the reaction HCOOH* → COOH* + H* on Ru(0001) precovered with 5.9 CO per nm² (1.02 nm² cell) was studied in harmonic transition-state theory on rev-vdW-DF2 (remark: this method missed its lab check on clean surfaces' barriers; the barrier may be too high, as the path starts above the reactants' lowest state; any barrier to entering the layer is left out), where its log10 of the unblocked reaction probability per gas-surface encounter at 300 °C (no blocking by the layer) equals -0.1.

one Ni atom adsorbed on the W(110) slab with an applied equibiaxial tensile strain of 3% was studied in DFT (PBEsol) (remark: the same calculation in r2SCAN+rVV10 missed its lab check on metal adatoms), where its adsorption energy relative to the free atom (negative = bound) equals -5.489 eV.

a bilayer of GaSe-type GaInSe2 (Se-Ga-In-Se from the bottom) on ZrSe2 with its upper layer shifted 5/12 of the cell's long diagonal from AbC CbbC stacking (stacking letters from the bottom up, uppercase anions and lowercase cations, common strained lattice, AbC AccA at a shift of 1/3) was studied in r2SCAN+rVV10 (remark: not checked against measurements), where its energy relative to AbC AccA stacking equals 10.26 meV per unit cell, its distance from the top atomic plane of the lower layer to the bottom atomic plane of the upper layer equals 3.242 Å and its potential step (top vacuum minus bottom vacuum) equals -233.3 mV.

The reaction SiCl4 → SiCl3* + Cl* (dissociative adsorption) on bare α-Al2O3(0001) (computational cell spanning 1.37 nm^2) was studied in transition-state theory on r2SCAN+rVV10 (remark: this method missed its lab check on barriers), where its log10 of the first-order rate constant in s⁻¹ for barrier crossing from the adsorbed state at 300 °C equals 5.8 and its log10 of the first-order rate constant in s⁻¹ for barrier crossing from the adsorbed state at 400 °C equals 6.8.

Within rev-vdW-DF2, the reaction Sc(N(CH3)2)* → Sc(CH3NCH2)* + H* on Sc/Si-terminated ScSi(010) (axes c < a < b) (remark: the barrier may be too low, as DFT didn't follow the whole path) is found to have a C-H bond length in the transition state (breaking bond) of 1.63 Å, a ν_imag of the transition state (magnitude, slab frozen) of 1050 cm-1, a net adsorbate charge at the transition state from Bader analysis of -0.23 e and a ZPE correction to the forward barrier of -0.17 eV.

Within r2SCAN-D4//ωB97X-D3(BJ), WH2Cl3 + H2 → WH3Cl2 + HCl (gas-phase protonolysis) (remark: the same calculation in ωB97M-V missed its lab check on activation energies; the saddle lies below the separated products; a structure keeps a stray imaginary mode; strong spin-orbit coupling is left out) is found to have an activation enthalpy at 298 K relative to the separated reactants on the doublet surface of 86.7 kJ/mol.

An added O atom (bonded to 1 Al at 1.84 Å and 4 Ti at 2.03 to 2.08 Å; 4.0 Å into the electrode from the electrode's outer plane) at interstitial O (4.0 Å into the electrode from the electrode's outer plane) in a stack of amorphous HfO2 capacitor with Ti3AlC(001) electrodes was studied in r2SCAN ΔSCF (remark: atoms' shifts narrowly missed their lab check; one small model of the interface; the stack's own moments are left out), where its Fermi-level-referenced O 1s binding energy (calibrated with one measured line) equals 531.62 eV.

A surface O atom (bonded to 3 La, and to Al of the adsorbate; 0.3 Å below the adsorbate-free surface's top heavy atom) beside the adsorbed product of the step O-H* + AlMe3 → O-AlMe2* + CH4 on hydroxylated hexagonal La2O3(0001), with 10.0 OH per nm² (coverage 0.83 per nm²) was studied in r2SCAN ΔSCF on r2SCAN+rVV10 geometries (remark: its lab check passed, but had no case like this; one of several forms of this termination; the surface is metastable, as it has a lower form; the substrate's O line converged slowly; the product may have lower forms; a little less sure, as it converged slowly), where its ΔE_B(O 1s) relative to the substrate line equals 0.49 eV and its final-state contribution to the O 1s core-level shift relative to the substrate peak equals 0.63 eV.

Sc on Hf's site in HfSiO4 [I41/amd] (in its lowest form at each charge) was studied in DFT (r2SCAN) (remark: not checked against measurements), where its min eig(P_ij), elastic dipole tensor, q = -1, E_F − E_VBM = 0 (positive for expansion) equals 1.7 eV, its intermediate principal value of the elastic dipole tensor (positive = expansive) for charge state -1, Fermi level at the VBM equals 1.7 eV and its P_1 in the -1 charge state for E_F = E_v (elastic dipole principal values ordered P_1 ≥ P_2 ≥ P_3, positive for dilatation of the crystal) equals 3.2 eV.

Within r2SCAN+rVV10, the reaction Si-O + NH3 → Si-NH2 + H-O of one molecule with one Si-O bond in densified a-SiO2 (before the molecule arrives, at one 1.64 Å bond selected for its low-energy transition state, attacked Si coordinated to 4 O, leaving O to 2 Si at 122° to that bond) (remark: the glass is a bond-switching model) is found to have a net Bader charge of the silicon atom under attack of 3.27 e and a Bader charge q(O) of the leaving atom of -1.62 e.

Within PBEsol ΔSCF on r2SCAN+rVV10 geometries, an F atom (bonded to Si of the surface; one of 2 alike) of reacted SF4 (split into F2S (with no bond to the surface) and 2 × F (on Si)) on Si(100)-(2×1), with one OH and one H on each dimer, and every OH on the same side of the row (coverage 0.85 per nm²) (remark: its lab check passed, but had no case like this; the surface is metastable, as it has a lower form; other products may be lower) is found to have a F 1s binding energy (referenced to the vacuum level of the adsorbate-free surface, calibrated to one measured line) of 690.28 eV.

Within r2SCAN+rVV10, a zero-bias junction of FE Hf0.5Zr0.5O2(001) (Pca2_1) with Ti-terminated TiN(111) on both sides (8 cation planes thick, ordered alloy, rock-salt TiN strained to fit the film, abrupt single-domain model, polarization counted from cubic fluorite, with Hf in place of all the outermost cations at its top interface, polarized away from the top interface, at the interface that the polarization points toward) (remark: not checked against measurements; the film became distorted at an interface; the film reconstructed here) is found to have an area-normalised count of contacts from film oxygen to electrode titanium of 22.7 per nm², a minimum distance between O in the film and Ti in the electrode of 2.09 Å, an interatomic distance averaged over O(film)···Ti(electrode) contacts of 2.19 Å, an area-normalised count of contacts from film hafnium to electrode titanium of 12.6 per nm², a minimum distance between Hf in the film and Ti in the electrode of 2.86 Å and an interatomic distance averaged over Hf(film)···Ti(electrode) contacts of 3.27 Å.

The etch step (*As)2(*AsCl)InCl → the surface without it + InCl(g) (InCl leaving; once the site has reacted with 1 Cl2) on clean InAs(110) (in-plane supercell area: 1.57 nm2) was studied in RPBE//r2SCAN+rVV10 (remark: not checked against measurements; other bonds change too), where its ΔE to the separated products equals 1.16 eV and its product desorption energy equals 0.25 eV.

Al on Ga's site next to Ca on Ga's site in β-Ga2O3 [C2/m] (charge -1, on the Ga site with 6 O at 1.94 to 2.07 Å, atom: Ca with 6 O at 2.16 to 2.32 Å, part of the defect) was studied in PBEsol ΔSCF on r2SCAN geometries (remark: such values missed their lab check, which had only other elements), where its Ca 2p BE shift referenced to the calcium-on-gallium defect with charge -1 equals 0.01 eV.

Within detailed balance with unit sticking on r2SCAN+rVV10//rev-vdW-DF2, adsorbed AlI on Al-terminated Ni2Al3(10-11) (remark: the same calculation in rev-vdW-DF2 missed its lab check on binding energies) is found to have a log10 of the desorption rate constant in s⁻¹ at 200 °C of -11.9, a log10 of the desorption rate constant in s⁻¹ at 300 °C of -7.1 and a log10 of the desorption rate constant in s⁻¹ at 400 °C of -3.7.

Within harmonic transition-state theory on r2SCAN+rVV10//rev-vdW-DF2, Si2H6* + Cl* -> SiH3SiH2* + HCl* on Si/Ti-terminated Ti5Si3 (0001) (remark: the same calculation in rev-vdW-DF2 missed its lab check on barriers; run without spin, with rev-vdW-DF2's change with spin added; the program warned about an electronic state; a much lower path may exist) is found to have a log10 k_fwd (s⁻¹ per site, unit coverages) at 200 °C of -22.2, a log10 k_fwd (s⁻¹ per site, unit coverages) at 300 °C of -15.9, a log10 k_fwd (s⁻¹ per site, unit coverages) at 400 °C of -11.5 and a lg(k_rev/s⁻¹) at 300 °C, site-normalised, unit coverages of 4.4.

Within B3LYP-D4/C-PCM, the second transition state in the aqueous cleavage of the Si-N bond of SiF3-NHSi(CH3)3 (a cluster model of SiCN) by H3PO4 (3 further explicit waters, etchant at 1 mol/L, associative path; at this point: H transfer) is found to have a Si–N(leaving group) distance of 1.765 Å and an unsigned wavenumber of the imaginary mode of 707 cm-1.

Within hybrid DFT (HSE06), the Si_C defect in 3C-carborundum [F-43m] (3C polytype, charge +1, spin 1/2, about Cs symmetry, nucleus: C with 4 Si at 1.85 to 1.90 Å, 3.18 Å from the atom with the most spin) is found to have a carbon-13 contact hyperfine coupling of 9.43 MHz, a dipolar part of the ¹³C hyperfine interaction, (A∥ − A_iso)/2 of 6.66 MHz, a Voronoi spin population of the atom of 0.059 electrons, a s-projected spin magnetization within the atom's PAW sphere of 0.002 electrons and a p-projected spin magnetization within the atom's PAW sphere of 0.035 electrons.

the second transition state in the aqueous cleavage of the Si-Si bond of Si(OH)3-Si(OH)3 (a cluster model of silicon) by HF (3 further explicit waters, etchant at 1 mol/L, associative path; at this point: Si-Si breaks) was studied in ωB97M-V/SMD//B3LYP-D4, where its Si-Si Wiberg bond order (bond to the leaving group) equals 0.30, its intrinsic atomic orbital (IAO) charge on the Si center equals 1.85 e and its IAO-derived partial atomic charge on the Si being displaced equals 1.00 e.

Within DFT (r2SCAN), amorphous Ni50Zr50 with one added Si atom (seeded in the largest open-volume sites and relaxed, site-averaged) (remark: this method missed its lab check; a learned potential made the glass; single hops understate the barrier to diffusion) is found to have a lowest barrier for a single hop of 0.80 eV.

Within DFT (r2SCAN), an O atom (bonded to 1 In, 1 Ga and 2 Zn; 3.54 Å from the defect) at an O vacancy holding two H (charge +2; as one H on metal and a hydroxyl; the missing O was bonded to 2 In and 2 Zn; nearest metals In at 1.9 Å, Zn at 2.1 Å, Zn at 2.2 Å, Ga at 3.1 Å and In at 3.2 Å) in amorphous In-Ga-Zn oxide (In:Ga:Zn = 1:1:4) (remark: not checked against measurements; a learned potential made the glass; without the cell's charged background, about 0.2 eV higher per unit of positive charge; with the core hole its sign may differ) is found to have an initial-state O 1s binding energy relative to the average for oxygen in the defect-free film of 0.19 eV and an initial-state O 1s core-level binding energy shift relative to the same atom in the defect-free structure of -0.12 eV.

substitutional hydrogen on an oxygen site (H_O) in amorphous InGaZnO4 (averaged over sites) was studied in r2SCAN + transition-state theory (remark: a learned potential made the glass; not checked against measurements; in r2SCAN it would probably ionise first at some sites), where its log10(k/s⁻¹) of the lowest-barrier metal-to-metal H hop at 100 °C, q = +1 equals -10.9, its log10(k/s⁻¹) of the lowest-barrier metal-to-metal H hop at 250 °C, q = +1 equals -4.0 and its log10(k/s⁻¹) of the lowest-barrier metal-to-metal H hop at 400 °C, q = +1 equals -0.1.

Vacancy-assisted Co migration in niobium disilicide (NbSi2) [P6_222] (substitutional on the Si site, paired with V_Si) was studied in DFT (r2SCAN) (remark: not checked against measurements; activation energies built on it missed their lab check), where its energy barrier for migration parallel to [001] equals 0.84 eV, its E_m (3D), upper bound equals 1.25 eV and its highest transition-state energy among the impurity hops, referenced to the ground-state impurity–vacancy complex equals 0.84 eV.

Within r2SCAN ΔSCF on HSE06 geometries, an O atom (bonded to 1 Si at 1.64 Å, 1 Hf at 2.16 Å and 1 Zr at 2.21 Å; 3.0 Å from the defect's centre; 0.1 Å into the orthorhombic Hf0.5Zr0.5O2 from the interface) at an O vacancy with added H (charge +1; 0.8 Å into the orthorhombic Hf0.5Zr0.5O2 from the interface) in a stack of layer of (100)-oriented o-Hf0.5Zr0.5O2 with an amorphous SiO2 underlayer (remark: atoms' shifts narrowly missed their lab check; one small model of the interface; the alloy is an ordered stand-in) is found to have an O 1s core-level binding energy shift, referenced to the mean line inside orthorhombic Hf0.5Zr0.5O2 without the defect of 0.83 eV.